DFT results

- (1-11)-oriented C$_{4}$H$_{8}$Li$_{2}$O$_{8}$ surface [P-1, #2], outermost layer H (out of C$_{2}$H$_{3}$), subsurface HO, HO, O, C$_{2}$H$_{2}$ (out of C$_{2}$H$_{3}$) and H, from the bulk band edges: HSE06 hybrid DFT electron affinity 1.00 eV